Crystal; Symmetry; System; Theory; Remark; Result
Cd2MgN2; I4/mmm; -; PBEsol; -; cell volume per atom 15 Å³/atom
ordered In0.5Ga0.5Se; -; nanosheet, double layer, interlayer rotation 180°, Se–Se eclipsed across the interface; PBE+D3(BJ); doubtful; ionisation energy 5.8 eV